Computed values

When Bi2HfMgO6 (#146) is calculated with r2SCAN, the average volume per atom is 13.6 Å^3/atom.
We ran r2SCAN on Y3BiRu4O14 (R-3m) and found that its highest magnetic moment on any atom is 1.18 μ_B, its magnetisation μ0M is 0.00 T and its energy advantage of parallel spin alignment over the best alternative arrangement is -85 meV per magnetic atom.